Calculated properties

Task: estimate the RPBE//rev-vdW-DF2 result for SiH$_{3}$CH$_{3}$ on Si-terminated Mo$_{3}$Si(110) with 3.0 preadsorbed CO per nm² (in-plane cell area 1.35 nm²) (remark: the same calculation in rev-vdW-DF2 missed its lab check on clean surfaces).
Answer: ΔE$_{ads}$ (negative for stable adsorption) -0.70 eV and shift in adsorption energy vs. the clean surface (positive if weaker) 0.05 eV

Q: What does DFT-r2SCAN give for an O atom (bonded to 3 Ga at 1.82 to 1.97 Å) in amorphous Ga2O3 (defect-free, quenched sample 8) (remark: such values missed their lab check; a learned potential made the glass)?
A: The nuclear quadrupole coupling constant C_Q of ¹⁷O is 5.69 MHz and the asymmetry parameter η of the electric field gradient tensor is 0.66.

Task: estimate the r2SCAN ΔSCF on HSE06 geometries result for an O atom (bonded to 1 Ga at 1.97 Å and 2 In at 2.10 to 2.11 Å; 2.4 Å from the defect's centre; 1.4 Å into the amorphous InGaZnO4 from the interface) at an O vacancy (charge +2; 2.2 Å into the amorphous InGaZnO4 from the interface) in a stack of amorphous SiO2 on amorphous InGaZnO4 (remark: atoms' shifts narrowly missed their lab check; one small model of the interface; includes a wider rearrangement of the stack; an unsure alignment; the defect has rebonded away from its first site).
Answer: O 1s binding energy shift with respect to the same atom without the defect 0.51 eV

Task: estimate the r2SCAN ΔSCF on r2SCAN+rVV10 geometries result for a C atom (bonded to H, 2 C and Ru; one of 5 alike) of intact adsorbed (2,4-dimethylpentadienyl)(ethylcyclopentadienyl)ruthenium on Ru(0001)-(2×2) with 0.25 ML of O in hcp sites (areal coverage of 0.99 per square nanometer) (remark: not checked against measurements).
Answer: core-level C 1s binding-energy shift (relative to C bonded to H, 2 C and Ru in gaseous Ru(EtCp)(dmpd), a mean over 5 such atoms, after adding the adsorbate-free surface's work function) 0.43 eV, initial-state part of the C 1s shift (relative to C bonded to H, 2 C and Ru in gaseous Ru(EtCp)(dmpd), a mean over 5 such atoms, after adding the adsorbate-free surface's work function) 1.96 eV and final-state (screening) part of the C 1s shift (relative to C bonded to H, 2 C and Ru in gaseous Ru(EtCp)(dmpd), a mean over 5 such atoms, after adding the adsorbate-free surface's work function) -1.53 eV

Q: What does rev-vdW-DF2 give for the reaction Ni(iPr-dad)* → Ni(CH3CH(CH3)NCHCHNC(CH3)CH3)* + H* on Al-terminated Ni2Al3(10-11) (iPr-dad: 1,4-diisopropyl-1,4-diazabutadiene)?
A: The stretched C-H bond length in the TS geometry (bond breaking) is 1.72 Å, the abs(ν$_{imag}$) at the TS, rigid slab is 487 1/cm, the net adsorbate charge at the transition state from Bader analysis is -2.69 e and the zero-point vibrational energy correction to the forward reaction barrier is -0.17 eV.

Q: What does LAK on r2SCAN geometries give for a Ga atom (bonded to 4 O; 3.91 Å from the defect) (the higher in coupling of 2 such) at an O vacancy (charge +2; the missing O was bonded to 3 Ga; nearest metals Ga at 1.9 Å, Ga at 1.9 Å, Ga at 2.0 Å, Ga at 3.5 Å and Ga at 3.6 Å) in amorphous indium-gallium oxide (1:5 In:Ga) (remark: such values missed their lab check; a learned potential made the glass; the sign means little, as η is near 1)?
A: The ⁷¹Ga quadrupolar coupling constant C_Q is -13.7 MHz.

Q: What does r2SCAN+rVV10 give for a C atom (in C6H14N; bonded to H, N and 2 C; one of 2 alike) of the adsorbed product of the step SiH3(NiPr2) → SiH3* + NiPr2* on bare Al(111) (coverage 0.91 per nm²) (remark: the product may have lower forms)?
A: The C-H bond distance is 1.09 Å, the C-N bond distance is 1.47 Å, the d(C–C) is 1.53 Å and the vertical position with respect to the top non-H surface atom prior to adsorption is 3.6 Å.

Q: What does DFT-HSE06 give for an O vacancy with added H near the interface of Al2O3 on 4H-SiC(0001) (0.8 Å into the amorphous Al2O3 from interface 1, the Si face, (0001), of 4H-SiC against Al2O3) (remark: one site in one model; one charge is only metastable; the passivant doesn't stay bonded at the defect; this method missed its lab check)?
A: The ε(+2/+1) − E$_{VBM}$, 4H-SiC is -0.29 eV.

Q: What does DD-r2SCAN give for a C–Ge defect pair (C$_\text{O}$–Ge$_\text{Si}$) in alpha-quartz silica (ground-state configuration in each charge state) (remark: not checked against measurements)?
A: The (0/1-) acceptor level above the valence band is 6.65 eV, the pressure coefficient of the energy separation from the VBM up to the (0/-1) level is -6 meV/GPa and the pressure derivative of the (0/-1) level depth below the conduction-band minimum is 135 meV/GPa.

Q: What does binary-encounter-Bethe (BEB) theory on G0W0 levels//ωB97X-D3(BJ) give for gaseous MoCl3Br2 (name: dibromotrichloromolybdenum) (remark: not checked against measurements)?
A: The Maxwellian electron-impact ionization rate coefficient at T$_{e}$ = 2 eV is 6.4e-16 m³/s, the Maxwellian electron-impact ionization rate coefficient at T$_{e}$ = 3 eV is 5.5e-15 m³/s, the Maxwellian electron-impact ionization rate coefficient at T$_{e}$ = 5 eV is 3.6e-14 m³/s and the Maxwellian electron-impact ionization rate coefficient at T$_{e}$ = 10 eV is 1.8e-13 m³/s.

Task: estimate the optB86b-vdW on r2SCAN geometries result for V on Zr's site in ZrB2 (P6/mmm) (rich limits set by the pure elements or spontaneous vacancies, ignoring other compounds) (remark: not checked against measurements; may not be converged with the cell's size).
Answer: V impurity formation energy in the Zr-rich limit, referenced to bulk V 1.89 eV and V impurity formation energy in the B-rich limit, referenced to bulk V -1.27 eV

Q: What does optB88-vdW//rev-vdW-DF2 give for the reaction Si2H6* + Cl* → SiH3SiH2* + HCl* on Ru/Si-terminated CsCl-type RuSi(110) precovered with 7.2 Cl per nm² (0.97 nm² cell) (remark: the same calculation in rev-vdW-DF2 missed its lab check on clean surfaces' barriers; an adsorbed state may be short-lived; the surface itself rearranges; an adsorbate has partly split; the barrier may be far too high, as the path may not begin at the reactant's lowest pose; the layer rearranges into a higher form than its reference, and a lower one may exist)?
A: The reverse activation barrier from the separately adsorbed products is 0.86 eV.